Calculated properties

1. LaS₂Y (R3̄m): DFT-r2SCAN CIELAB lightness L* 75, redness (a*) 11, b* 22, chroma (C*ab) 25
2. Ga₂Zr (Imma): DFT-r2SCAN CIELAB lightness L* 78, redness (a*) 2, b* -1, chroma (C*ab) 2